When α-Ga$_{2}$O$_{3}$ is calculated with the study of doping limits (r2SCAN, against HSE06's band edges), the depth of the n-type pinning level below the bottom of the conduction band is -0.33 eV and the p-type Fermi-level pinning energy above the valence-band maximum is 1.12 eV.

We ran the study of doping limits (r2SCAN+rVV10, against HSE06's band edges) on monoclinic Ba$_{5}$SrO$_{6}$ [C2/m, no. 12] and found that its depth of the n-type pinning level below the bottom of the conduction band is -0.71 eV and its p-type Fermi-level pinning energy above the valence-band maximum is 0.18 eV.

We ran the study of doping limits (r2SCAN+rVV10, against HSE06's band edges) on triclinic Ag$_{2}$ZnGeTe$_{2}$Se$_{2}$ [P1, no. 1] and found that its depth of the n-type pinning level below the bottom of the conduction band is 0.49 eV and its p-type Fermi-level pinning energy above the valence-band maximum is 0.06 eV.

When cubic Zn$_{3}$BeTe$_{4}$ [P$\bar{4}$3m, no. 215] is calculated with the study of doping limits (r2SCAN+rVV10, against HSE06's band edges), the depth of the n-type pinning level below the bottom of the conduction band is 1.056 eV and the p-type Fermi-level pinning energy above the valence-band maximum is -0.69 eV.

We ran the study of doping limits (r2SCAN+rVV10, against HSE06's band edges) on CuScTe2 [C2/m] and found that its depth of the n-type pinning level below the bottom of the conduction band is 0.72 eV and its p-type Fermi-level pinning energy above the valence-band maximum is -0.55 eV.

We ran the study of doping limits (r2SCAN+rVV10, against HSE06's band edges) on orthorhombic NaSi$_{2}$N$_{3}$ [Cmc2$_{1}$, no. 36] and found that its depth of the n-type pinning level below the bottom of the conduction band is 1.55 eV, its p-type Fermi-level pinning energy above the valence-band maximum is -0.27 eV and its doping limit (lesser of n-type and p-type) is -0.27 eV.

We ran the study of doping limits (r2SCAN, against HSE06's band edges) on Ag2InBS4 [I-4] and found that its depth of the n-type pinning level below the bottom of the conduction band is 0.85 eV, its p-type Fermi-level pinning energy above the valence-band maximum is 0.08 eV and its higher of the two doping limits, each measured into the gap from its band edge is 0.85 eV.

When Zn3Al2SeS5 [R3] is calculated with the study of doping limits (r2SCAN, against HSE06's band edges), the depth of the n-type pinning level below the bottom of the conduction band is 1.02 eV and the p-type Fermi-level pinning energy above the valence-band maximum is 0.78 eV.

When RbCu2TaTe4 [Ama2] is calculated with the study of doping limits (r2SCAN+rVV10, against HSE06's band edges), the depth of the n-type pinning level below the bottom of the conduction band is 0.35 eV, the p-type Fermi-level pinning energy above the valence-band maximum is -0.31 eV and the doping limit (lesser of n-type and p-type) is -0.31 eV.

We ran the study of doping limits (r2SCAN+rVV10, against HSE06's band edges) on rhombohedral YInTe$_{2}$ [R$\bar{3}$m, no. 166] and found that its depth of the n-type pinning level below the bottom of the conduction band is 0.73 eV, its p-type Fermi-level pinning energy above the valence-band maximum is -0.92 eV and its higher of the two doping limits, each measured into the gap from its band edge is 0.73 eV.

We ran the study of doping limits (r2SCAN+rVV10, against HSE06's band edges) on hexagonal InGaO$_{3}$ [P6$_{3}$/mmc, no. 194] and found that its depth of the n-type pinning level below the bottom of the conduction band is -1.60 eV, its p-type Fermi-level pinning energy above the valence-band maximum is 1.11 eV and its doping limit (lesser of n-type and p-type) is -1.60 eV.

When BaTiN2 [P21/c] is calculated with the study of doping limits (r2SCAN, against HSE06's band edges), the depth of the n-type pinning level below the bottom of the conduction band is -0.91 eV.

When KGeON [Pca21] is calculated with the study of doping limits (r2SCAN+rVV10, against HSE06's band edges), the depth of the n-type pinning level below the bottom of the conduction band is 0.08 eV and the p-type Fermi-level pinning energy above the valence-band maximum is 1.29 eV.

We ran the study of doping limits (r2SCAN, against HSE06's band edges) on monoclinic Cu$_{2}$ZnSiTe$_{2}$S$_{2}$ [C2, no. 5] and found that its depth of the n-type pinning level below the bottom of the conduction band is 1.11 eV and its p-type Fermi-level pinning energy above the valence-band maximum is 0.11 eV.

We ran the study of doping limits (r2SCAN, against HSE06's band edges) on tetragonal CuZn$_{2}$GaS$_{4}$ [I$\bar{4}$2m, no. 121] and found that its depth of the n-type pinning level below the bottom of the conduction band is 0.833 eV and its p-type Fermi-level pinning energy above the valence-band maximum is 0.37 eV.

When orthorhombic BeB$_{2}$C$_{2}$ [Pmmn, no. 59] is calculated with the study of doping limits (r2SCAN+rVV10, against HSE06's band edges), the depth of the n-type pinning level below the bottom of the conduction band is -1.52 eV and the p-type Fermi-level pinning energy above the valence-band maximum is 0.44 eV.